{"compound": "an interstitial N2 molecule in amorphous In-Ga oxide (In:Ga = 1:1)", "system": "mean over sites beside voids", "method": "DD-PBE0", "remark": "a learned potential made the glass; not checked against measurements; a lower hop is often missed; one hop doesn't show how mobile it is", "lowest single-hop barrier (charge 0, N2 moves to another place) [eV]": 2.08}